## In2Sn2O7 (Fd-3m)
r2SCAN results
bulk elastic modulus: 187 GPa